KP2PtRb in Cmcm, #63 / r2SCAN+rVV10 shifted to the HSE06 gap / theoretical onset above band gap: 0.07 eV / onset of direct absorption at 10 per μm: 1.78 eV / efficiency of an ideal solar cell 0.5 μm thick by direct absorption: 30.9 %